Simulation summary

According to DFT (r2SCAN), Y3Fe2 (P4/mbm) has an average Y Bader charge of 1.15 e and an average Fe Bader charge of -1.73 e.
According to r2SCAN+rVV10, Ga6SnTe10 (C2) has an average Ga Bader charge of 0.68 e, an average Sn Bader charge of 0.71 e and an average Te Bader charge of -0.48 e.
According to DFT (r2SCAN), BaCuZnGa (R3m) has an avg. Bader vol. (Ba) of 31.5 Å^3, an avg. Bader vol. (Cu) of 19.2 Å^3, an avg. Bader vol. (Zn) of 19.9 Å^3 and an avg. Bader vol. (Ga) of 23.8 Å^3.
At the r2SCAN+rVV10 level, Na5AuSe12 (P21) shows an electron DOS mass m_de of 2.9 m_e, an effective density of states in the conduction band at 300 K of 1.2e+20 per cm³, a ΔE to next CB of 0.00 eV, a hole effective mass m_h* of 2.1 m_e, a m_h* (DOS) of 2.9 m_e and an effective valence band density of states (300 K) of 1.2e+20 per cm³.
At the r2SCAN+rVV10 level, RbNa2InBr6 (R3) shows an occupied Br 4p band centre relative to the VBM of -0.95 eV.
At the r2SCAN+U level, HgCrF5 (C2/c) shows a m_e* (3° from a*) of 0.51 m_e, a m_e*[010] of 0.85 m_e and an electron mass 3° off the c-axis of 0.90 m_e.
At the r2SCAN+rVV10 level, Cs3CdIn3Br8 (R-3m) shows a zz component of the In electric-field-gradient tensor in its principal axis system of -2.69 ×10²¹ V/m², an In-site field-gradient asymmetry parameter of 0.66, a magnitude of C_Q(In) of 50.3 MHz and a highest pure quadrupole resonance frequency of indium of 8.08 MHz.
According to DFT (r2SCAN), Ni3Rh2Pt6 (P-1) has a formation enthalpy of -0.1 eV/atom.